Simulation summary

formula; space group; method; result
As2Ca2Te; I4/mmm, #139; r²SCAN+rVV10; "smallest arsenic–arsenic separation d_min 2.78 Å; closest Ca–As contact distance 3.03 Å; closest Ca–Te contact distance 3.30 Å"
AlCaPt2; Pmmn, #59; r2SCAN; "closest Pt–Al contact distance 2.53 Å; closest Ca–Pt contact distance 3.09 Å"
RbVF4·2H2O; C2/c; r²SCAN+U; "closest O–H contact distance 0.99 Å; closest H–F contact distance 1.57 Å; closest V–F contact distance 1.91 Å; closest Rb–F contact distance 2.85 Å"
Cl2F2MnRb2; I4/mmm, #139; r²SCAN+U; "closest Mn–F contact distance 2.23 Å; closest Mn–Cl contact distance 2.50 Å; closest Rb–F contact distance 3.00 Å"
C2CsN7O6; P-1, #2; r2SCAN; "closest N–O contact distance 1.21 Å; smallest nitrogen–nitrogen separation d_min 1.32 Å; closest C–N contact distance 1.34 Å; smallest carbon–carbon separation d_min 1.46 Å; closest Cs–N contact distance 3.18 Å"
Yb2CdSb2; Cmc21; r²SCAN+rVV10; "closest Cd–Sb contact distance 2.82 Å; closest Yb–Sb contact distance 3.11 Å"
KPdPu2S4; Cmcm, #63; r2SCAN; "closest Pd–S contact distance 2.40 Å; closest Pu–S contact distance 2.75 Å; closest K–S contact distance 3.14 Å"
AlCoY; P-62m, #189; r2SCAN; "closest Co–Al contact distance 2.52 Å; closest Y–Co contact distance 2.86 Å"